DFT results

Crystal	Symmetry	Theory	Result
C8H2Cl4O4	C2/m	r²SCAN+D3(BJ)	theoretical band-gap energy 3.81 eV
BiMgPSn	I212121	r²SCAN	formation energy from the elements -0.19 eV atom⁻¹